Simulation summary

formula & space group & case & method & result \\
\hline
Ca2V2O7 & P-1 & +2% biaxial strain in the (001) plane, other dimensions held & DFT-r2SCAN & wavenumber of the lowest-lying optical phonon at the Brillouin zone centre (negative if imaginary) 61.79 1/cm; average ε_∞ 3.701; zero-frequency electronic refractive index (directional average) 1.924 \\
CsNa2H3 & Immm & - & MACE-MPA-0 (machine-learned potential) & wavenumber of the lowest-lying optical phonon at the Brillouin zone centre (negative if imaginary) 73.74 1/cm \\